We ran PBEsol on the (001) surface of KAuCl4 (P21/c) (12.0 Å film) and found that its calculated smallest direct gap is 1.593 eV. We ran r²SCAN on MgSc3Ir2 (P4/mmm, no. 123) and found that its lattice constant a is 3.128 Å and its lattice constant c is 11.85 Å. When the (10-10) surface of Mo2PtC (P-3m1) (7.5 Å film) is calculated with HSE12s, the calculated band gap is 0.00 eV. We ran HSE06 on the (010) face of La3FeAu (C2/m, no. 12) (7.7 Å film) (remark: doubtful) and found that its work function is 2.57 eV. When As substituting for Cu in chalcopyrite CuGaTe2 (I-42d) (1 in 8) is calculated with vdW-DF-cx, the calculated widest gap near the Fermi level is 0.368 eV and the calculated gap between filled and empty levels is 0.368 eV. Experiment gives undoped CuGaTe2 (chalcopyrite, I-42d) a band gap of 1.23 eV. We ran PBEsol on K2NaIrH6 (Fm-3m, no. 225) and found that its formation energy is -0.40 eV per atom. We ran rev-vdW-DF2 on a tellurium atom occupying a sulfur lattice site (site 2 of 4) in Zr2TiSnS8 (P2/m, no. 10) (1 in 16) (remark: doubtful: it includes the strain energy of another functional's geometry) and found that its substitution energy is 1.32 eV. We ran optB88-vdW on the (001) face of Pd2Au2AgCu2 (C2/m, no. 12) (5.9 Å film) and found that its work function is 5.03 eV. We ran HISS on the (10-10) face of IrPd2Te6 (P-31m, no. 162) (6.2 Å film) and found that its density of states within about 0.2 eV of the Fermi level is 0.500 states/eV per atom. When an indium atom occupying a niobium lattice site in a sheet of NbOBr2 (niobium oxydibromide) (1 in 8) is calculated with HSE06, the electron affinity is 5.10 eV. We ran PBEsol on AcBr2I (Cmcm, no. 63) and found that its lowest optical phonon at the zone centre (negative if imaginary) is 40.99 cm⁻¹. When a neutral In vacancy (site 2 of 3) in Au4In7Bi (P-43m) (24-atom cell) is calculated with AM05, the density of states within about 0.4 eV of the Fermi level is 0.358 states/eV per atom. We ran r²SCAN on SrZn2Sn2 (P21/m, no. 11) and found that its shortest distance between two atoms is 2.623 Å. When the (10-10) face of UPtSn (P-62m, no. 189) (6.3 Å film) is calculated with PBEsol, the net magnetic moment is 0.89 μB per atom. When Hf3Co2Cu (P4/mmm, no. 123) is calculated with PET-OMat-S (machine-learned potential), the formation energy is -0.30 eV per atom. When the (11-20) face of PtNi2Cu3 (P3m1, no. 156) (6.5 Å film) is calculated with r²SCAN (remark: doubtful), the work function is 4.63 eV.